First-principles data

amorphous In-Ga-O with In:Ga = 2:1, O atom (bonded to 2 In and 1 Ga; 3.34 Å from the defect) at interstitial H (charge +1; as a hydroxyl; nearest metals Ga at 2.3 Å, In at 2.4 Å, Ga at 2.6 Å, In at 3.0 Å and In at 3.4 Å) by LAK on r²SCAN geometries (remark: such values missed their lab check; a learned potential made the glass) -> electric quadrupole coupling constant C_Q of the O-17 nucleus 4.32 MHz
amorphous 3:1:1 indium-gallium-zinc oxide, O atom (bonded to 2 In and 1 Ga at 1.84 to 2.18 Å), pristine, quenched model 6 by r²SCAN with semicore states (remark: such values missed their lab check; a learned potential made the glass) -> electric quadrupole coupling constant C_Q of the O-17 nucleus 3.78 MHz
amorphous In-Ga-Zn oxide (In:Ga:Zn = 2:1:3), O atom (bonded to 2 In and 1 Ga at 1.86 to 2.18 Å), defect-free, quenched sample 7 by LAK on r²SCAN geometries (remark: such values missed their lab check; a learned potential made the glass) -> electric quadrupole coupling constant C_Q of the O-17 nucleus 3.70 MHz
Ga₂O₃ (amorphous), O atom (bonded to 3 Ga; 2.52 Å from the defect) at an O vacancy holding one H (charge -1; as H on metal; the missing O was bonded to 3 Ga; nearest metals Ga at 1.7 Å, Ga at 1.7 Å, Ga at 2.0 Å, Ga at 3.3 Å and Ga at 3.3 Å) by HSE06 on r²SCAN geometries (remark: such values missed their lab check; a learned potential made the glass; metals trap two of the electrons) -> electric quadrupole coupling constant C_Q of the O-17 nucleus 4.77 MHz
amorphous 1:2:1 indium-gallium-zinc oxide, O atom (neighbours Ga at 1.82 Å (which has 4 O), Zn at 1.95 Å (3 O), Ga at 2.07 Å (6 O); 2.59 Å from the defect) at interstitial H (charge -1; as H on metal; nearest metals Ga at 1.6 Å, Zn at 2.2 Å, Zn at 2.6 Å, Ga at 3.1 Å and Ga at 3.2 Å) by LAK on r²SCAN geometries (remark: such values missed their lab check; a learned potential made the glass; usually not the lowest form at this charge; includes a lasting rearrangement of the glass) -> electric quadrupole coupling constant C_Q of the O-17 nucleus 5.10 MHz, asymmetry ηQ of the quadrupole coupling tensor 0.69
amorphous 5:1:6 indium-gallium-zinc oxide, O atom (bonded to 3 In; 3.16 Å from the defect) at interstitial H (charge -1; as a hydroxyl; nearest metals In at 2.6 Å, In at 2.6 Å, In at 2.6 Å, Ga at 2.7 Å and Zn at 2.9 Å) by r²SCAN (remark: such values missed their lab check; a learned potential made the glass; it may ionize in a larger cell; metals trap two of the electrons, and in HSE06 such forms are almost never as stable as charge +1; includes a lasting rearrangement of the glass) -> electric quadrupole coupling constant C_Q of the O-17 nucleus 5.72 MHz, asymmetry ηQ of the quadrupole coupling tensor 0.51
amorphous In-Zn-O with In:Zn = 1:5, O atom (bonded to 1 In and 3 Zn; 3.32 Å from the defect) at an O vacancy holding two H (charge 0; as two H on metals; the missing O was bonded to 2 In and 2 Zn; nearest metals Zn at 2.1 Å, Zn at 2.1 Å, In at 2.2 Å, In at 2.8 Å and Zn at 3.2 Å) by r²SCAN (remark: such values missed their lab check; a learned potential made the glass) -> electric quadrupole coupling constant C_Q of the O-17 nucleus 1.53 MHz, asymmetry ηQ of the quadrupole coupling tensor 0.49
amorphous In-Zn-O with In:Zn = 5:1, O atom (bonded to 4 In; 3.45 Å from the defect) at an O vacancy (charge +2; the missing O was bonded to 4 In; nearest metals In at 2.1 Å, In at 2.4 Å, In at 2.6 Å, In at 3.1 Å and In at 3.1 Å) by LAK on r²SCAN geometries (remark: such values missed their lab check; a learned potential made the glass) -> electric quadrupole coupling constant C_Q of the O-17 nucleus -2.82 MHz
In₂O₃ (amorphous), O atom (bonded to 3 In at 2.03 to 2.18 Å), pristine, quenched model 5 by LAK on r²SCAN geometries (remark: such values missed their lab check; a learned potential made the glass) -> electric quadrupole coupling constant C_Q of the O-17 nucleus 4.12 MHz
amorphous In-Zn oxide (In:Zn = 1:2), O atom (bonded to 2 In and 2 Zn; 3.10 Å from the defect) at an O vacancy (charge +2; the missing O was bonded to 2 In and 2 Zn; nearest metals Zn at 2.1 Å, Zn at 2.3 Å, In at 2.4 Å, In at 2.4 Å and Zn at 2.8 Å) by r²SCAN (remark: such values missed their lab check; a learned potential made the glass; includes a lasting rearrangement of the glass) -> electric quadrupole coupling constant C_Q of the O-17 nucleus -3.38 MHz, asymmetry ηQ of the quadrupole coupling tensor 0.71
amorphous InGaZnO4 (cooled at 3 K/ps), O atom (neighbours Zn at 1.94 Å (which has 4 O), Zn at 2.03 Å (4 O), Zn at 2.11 Å (4 O), In at 2.13 Å (6 O); 3.46 Å from the defect) at an O vacancy (charge +2; the missing O was bonded to 2 In and 2 Zn; nearest metals Zn at 2.1 Å, In at 2.2 Å, In at 2.3 Å, Zn at 2.5 Å and Ga at 2.7 Å) by r²SCAN (remark: such values missed their lab check; a learned potential made the glass; includes a lasting rearrangement of the glass) -> electric quadrupole coupling constant C_Q of the O-17 nucleus -3.15 MHz, asymmetry ηQ of the quadrupole coupling tensor 0.44
amorphous In-Ga oxide (In:Ga = 1:2), O atom (of a hydroxyl; neighbours Ga at 1.87 Å (which has 4 O), Ga at 2.00 Å (5 O); H at 0.982 Å; 0.98 Å from the defect) at interstitial H (charge -1; as a hydroxyl; nearest metals Ga at 2.3 Å, Ga at 2.4 Å, Ga at 2.6 Å, Ga at 3.0 Å and In at 3.3 Å) by HSE06 on r²SCAN geometries (remark: such values missed their lab check; a learned potential made the glass; metals trap two of the electrons, and in HSE06 such forms are almost never as stable as charge +1) -> electric quadrupole coupling constant C_Q of the O-17 nucleus 6.74 MHz, asymmetry ηQ of the quadrupole coupling tensor 0.64